Simulation summary

GaMnNi2 [#139] by r2SCAN+rVV10, with independent particles -> film k at 365 nm 1.99, film RI at 365 nm 2.76
LaNb8O14 [Pbam] by r2SCAN, with independent particles -> film k at 365 nm 1.29, film RI at 365 nm 2.38